Formula & System & Theory & Remark & ¹⁷O NMR quadrupolar coupling parameter C_Q [MHz] \\
\hline
amorphous InGaZnO4 with a low mass density of 5.24 g cm⁻³ & O atom (bonded to 2 In and 2 Zn; 3.82 Å from the defect) at an O vacancy (charge 0; the missing O was bonded to 1 In, 1 Ga and 1 Zn; nearest metals Ga at 1.5 Å, In at 1.9 Å, Zn at 3.0 Å, Zn at 3.4 Å and Zn at 3.7 Å) & HSE06 on r2SCAN geometries & such values missed their lab check; a learned potential made the glass & 3.73 \\